Simulation summary

We ran r²SCAN+rVV10 on monoclinic C16H17NO (space group No. 4) and found that its C11 is 22.4 GPa, its C12 is 5.7 GPa, its C13 is 11.0 GPa, its C22 is 25.8 GPa, its C23 is 7.0 GPa and its C33 is 21.5 GPa.